Calculated properties

D019 WCo3 in P63/mmc by r2SCAN+rVV10 => net spin moment 0.41 μB per atom
PrNiB2 in Amm2, on the lattice of PrNiC2 by LDA+U+SOC => net spin moment 0.48 μB per atom